DFT results

Ag₁₆Zn₈Sn₇VTe₈S₂₄ [#8] was studied in r2SCAN+rVV10, where its net spin moment equals 0.0 μB per atom.
CaNi₂P₂ [#139] was studied in DFT (r2SCAN), where its net spin moment equals 0.0 μB per atom.